With r2SCAN+rVV10, we obtain for monoclinic (P21/c) HfO2 with Te on 12.5% of the cation sites (stress-free, one quasi-random Hf28Te4O64 cell) a mean static permittivity (at fixed strain) of 21.0, a lowest principal static permittivity (at fixed strain) of 17.8, a middle principal static permittivity (at fixed strain) of 21.4 and a highest principal static permittivity (at fixed strain) of 23.8.
Calculations on substitutional I on one Si site 1.9 Å below the Si-terminated NbSi$_{2}$(10$\bar{1}$2) surface with rev-vdW-DF2 (remark: metastable, as a structure with a displaced host atom lies over 1 eV lower) yield a height of I above the clean surface's top atoms of -1.49 Å, a displacement of I from the lattice site of 0.44 Å, a distance from I to the nearest Nb of 2.63 Å, a distance from I to the nearest Si of 2.81 Å, a Bader charge of I of -0.50 e and a largest displacement of a host atom of 1.06 Å.